DFT results

OH-terminated m-HfO2(-111) (terminal OH: 2.3 nm⁻², bridging OH: 2.3 nm⁻²), surface O atom (bonded to 2 Hf, and to Hf of the adsorbate; 0.6 Å below the adsorbate-free surface's top heavy atom) beside the adsorbed product of the step O-H* + HfCl4 → O-HfCl3* + HCl, coverage 0.76 per nm²
functional: HSE06 ΔSCF on r²SCAN+rVV10 geometries
remark: its lab check passed, but had no case like this; the product may have lower forms
core-level O 1s binding energy (from the vacuum level of the adsorbate-free surface, calibrated to one measured line): 535.06 eV
core-level O 1s binding-energy shift (relative to the substrate's own line): -0.13 eV

amorphous SiO2 with 4.1 OH per nm², O atom (in C2H6HfO2; bonded to C and Hf; accepting an H bond from O; one of 2 alike) of the adsorbed product of the step O-H* + O-Hf(OMe)3* → (O)2Hf(OMe)2* + MeOH (earlier: Hf(OMe)4 monomer binds at O-H and loses OMe as MeOH), coverage 0.69 per nm²
functional: r²SCAN ΔSCF on r²SCAN+rVV10 geometries
remark: its lab check passed, but had no case like this; one small patch, and a learned potential made the glass; the surface is metastable, as it has a lower form; the product may have lower forms
core-level O 1s binding energy (from the vacuum level of the adsorbate-free surface, calibrated to one measured line): 537.47 eV
core-level O 1s binding-energy shift (relative to the substrate's own line): -0.73 eV
initial-state part of the O 1s shift (relative to the substrate's own line): -0.44 eV
final-state (screening) part of the O 1s shift (relative to the substrate's own line): -0.29 eV

hydroxylated monoclinic ZrO2(-111), with 4.5 bridging OH per nm², surface O atom (bonded to O and 3 Zr; 1.1 Å below the adsorbate-free surface's top heavy atom) beside reacted F2 (split into 2 × F (on Zr)), coverage 0.75 per nm²
functional: PBEsol ΔSCF on r²SCAN+rVV10 geometries
remark: its lab check passed, but had no case like this; other products may be lower; less sure, as electrons probably drifted into a level that the hole pulls down
core-level O 1s binding energy (from the vacuum level of the adsorbate-free surface, calibrated to one measured line): 537.80 eV
core-level O 1s binding-energy shift (relative to the substrate's own line): 2.97 eV

hydroxylated α-Al2O3 (0001) facet with bridge-bonded OH at a surface concentration of 15.3/nm², O atom (in C8H8O2Ru; bonded to C; one of 2 alike) of the adsorbed product of the step Ru(chd)(CO)3 → Ru(chd)(CO)2* + CO (chd = 1,3-cyclohexadiene), coverage 0.73 per nm²
functional: PBEsol ΔSCF on r²SCAN+rVV10 geometries
remark: its lab check passed, but had no case like this; the product may have lower forms
core-level O 1s binding energy (from the vacuum level of the adsorbate-free surface, calibrated to one measured line): 537.32 eV
core-level O 1s binding-energy shift (relative to the substrate's own line): 2.98 eV